Calculations on the reaction Ti-O + HF → Ti-F + H-O of one molecule with one Ti-O bond in TiO2 (amorphous) (at one 1.79 Å bond picked for a low product, with the attacked Ti bonded to 5 O, and the leaving O to 2 Ti at an angle of 138° to the bond, in the product) with r²SCAN+rVV10 (remark: a learned potential made the glass; other bonds change too; the attacked bond doesn't fully break) yield a distance between the attacked Ti and the leaving O of 1.96 angstrom, a Ti···F separation of the attacked centre and the guest molecule's F of 1.76 angstrom, a d(F_molecule–H_transferred) of 3.27 angstrom and a distance between the leaving-group oxygen and the transferring hydrogen of 0.99 angstrom.